First-principles data

Formula & Space group & Method & Theoretical band gap [eV] \\
\hline
Y2ScGaO6 & R-3 & r2SCAN & 5.17 \\